First-principles data

hydroxylated monoclinic HfO2(-111), with 2.3 terminal OH, 2.3 bridging OH and 2.3 H2O per nm², O atom (bonded to C, and to Hf of the surface) of intact adsorbed HCOOH, coverage 0.76 per nm²; r2SCAN on r2SCAN+rVV10 geometries (remark: at best metastable, as a reacted form is lower); Bader charge of O (ground state) -1.26 e; Bader charge of O (with the core hole, counting its charge) -0.73 e; adsorbate's gain of Bader electrons with the core hole (which overstates the charge transfer) 0.21
gas-phase protonolysis WOCl4 + HN(CH3)2 → WO(N(CH3)2)Cl3 + HCl; CCSD(T)//ωB97X-D3(BJ) (remark: the same calculation in ωB97M-V missed its lab check on activation energies; its basis overbinds saddles with such heavy atoms, so the barrier is probably too low); activation enthalpy at 298 K (from separated reactants, singlet path) 14.8 kJ/mol
amorphous SiO2 slab bearing 4.1 OH per square nanometer of surface, those unreacted O-H bonds that were held in place (3 per cell) around the step O-H* + O-SiCl3* → (O)2SiCl2* + HCl (earlier: SiCl4 binds at O-H and loses Cl as HCl), in-plane cell area of 1.5 nm²; finite-field PBEsol (remark: not checked against measurements; one small patch, and a learned potential made the glass; each bond is taken as a local mode); summed infrared intensity of their stretches (before the step, field normal to the surface) 147 km/mol
cubic Sc2O3 (#206), He interstitial, in the energetically most favorable arrangement on its migration route; PBEsol (remark: not checked against measurements); relaxation volume (charge 0) 2.6 Å³
GaP, Hf-on-Ga substitution, charge -1, spin 1, about C3v symmetry, nucleus: P with 3 Ga at 2.34 Å and 1 Hf at 2.48 Å, 2.48 Å from the atom with the most spin, mean of 3 alike; DD-PBE0 on HSE06 geometries (remark: the isotropic part lacks core polarization); isotropic ³¹P hyperfine coupling a -40.2 MHz; axial ³¹P hyperfine coupling b (A∥ = a + 2b) -0.70 MHz
W(NtBu)2(NMe2)2 adsorbed on Ge(100)-(2×1), with one Cl on each dimer atom, 0.39 intact molecules per nm²; HSE06-D3//r2SCAN+rVV10 (remark: not checked against measurements; the gap nearly closes, so it's sensitive to the cell and method); adsorption energy (negative if bound) -0.65 eV
4H-SiC, vanadium-on-Si substitution neighboring a Be-on-Si substitution, 4H polytype, charge 0, spin 1/2, on the hexagonal site of Si and the quasi-cubic site of Si, about C1 symmetry, nucleus: C with 1 Be at 1.82 Å and 3 Si at 1.85 to 1.87 Å, 3.19 Å from the atom with the most spin; DD-PBE0 on HSE06 geometries; isotropic ¹³C hyperfine coupling a 13.9 MHz; axial ¹³C hyperfine coupling b (A∥ = a + 2b) 8.57 MHz; net spin on the atom (in its Voronoi cell) 0.079 electrons
polar-oriented GaN with SiO2 overlayers, Si atom (bonded to 3 O at 1.58 to 1.60 Å and 1 F at 1.68 Å; bonded to the added F; 2.0 Å into the amorphous SiO2 from the interface at the Ga face (0001) of GaN) at an O vacancy with added F (charge 0; spin moment 1 μB; 1.0 Å into the amorphous SiO2 from the interface at the Ga face (0001) of GaN) in a stack; PBEsol ΔSCF on HSE06 geometries (remark: atoms' shifts narrowly missed their lab check; one small model of the interface; the mean of any spin-split line; the frozen core made Si's shifts 12% too large in test molecules); core-level Si 2p binding-energy shift (relative to the mean line inside the amorphous SiO2 without the defect) 0.16 eV